First-principles data

Q: What does LDA give for orthorhombic Ga3As2Sb(110) (Cmc21) (8.1 Å film) (remark: doubtful: it includes the strain energy of another functional's geometry)?
A: The surface energy is 0.62 J/m2.

Task: estimate the EAM (force field) result for monoclinic FePd3Au(001) (C2/c) (9.0 Å film).
Answer: surface energy 1.44 J/m2

Q: What does PET-OMAD-S (machine-learned potential) give for tetragonal SrPdSi3(100) (I4mm) (10.7 Å film)?
A: The surface energy is 0.90 J/m2.

Task: estimate the PET-OMAD-S (machine-learned potential) result for cubic BeCu(110) (Pm-3m) (9.4 Å film).
Answer: surface energy 1.87 J/m2

Q: What does PET-OMAD-S (machine-learned potential) give for tetragonal Cs2VOF5(100) (I4mm) (9.3 Å film)?
A: The surface energy is 0.12 J/m2.

Q: What does HSE06 give for tetragonal TaCo4Ga3(100) (I4/mmm) (6.1 Å film) (remark: doubtful: it includes the strain energy of another functional's geometry)?
A: The surface energy is 1.69 J/m2.

Task: estimate the HSEsol result for the (11-20) surface of YScAsTe (R3m) (8.0 Å film) (remark: doubtful: it includes the strain energy of another functional's geometry).
Answer: surface energy 1.14 J/m2

Task: estimate the HSE06 result for rhombohedral LiMgH3(11-20) (R-3) (9.9 Å film).
Answer: surface energy 0.60 J/m2